DFT results

r²SCAN gives AgScF4 in #65 a principal EFG component Vzz at the Ag site of -4.46 ×10²¹ V/m², an EFG asymmetry (Ag) of 0.80, a principal EFG component Vzz at the Sc site of 5.58 ×10²¹ V/m², an EFG asymmetry (Sc) of 0.92, a magnitude of CQ(Sc) of 29.7 MHz and a highest pure quadrupole resonance frequency of scandium of 5.79 MHz. r²SCAN gives La2Pd3Ga4Sn in P-4m2 a principal EFG component Vzz at the La site of 6.44 ×10²¹ V/m², an EFG asymmetry (La) of 0.54, a magnitude of CQ(La) of 32.1 MHz, a highest pure quadrupole resonance frequency of lanthanum of 6.66 MHz, a principal EFG component Vzz at the Sn site of -10.2 ×10²¹ V/m² and an EFG asymmetry (Sn) of 0.00.